formula	symmetry	functional	density of states at the Fermi energy [per eV per atom]
Tm2In	#194	r2SCAN meta-GGA	0.96
MnPd4Pt	#10	r2SCAN meta-GGA	1.14
CsCl-type ScPd	-	r2SCAN meta-GGA	0.60
Ba2Pd4AgBi3	#115	r²SCAN+rVV10	0.48